DFT results

C<sub>3</sub>HClS<sub>3</sub> [P2<sub>1</sub>/c] | r²SCAN+rVV10 | centroid of the occupied Cl 3p PDOS (E<sub>VBM</sub> = 0): -4.05 eV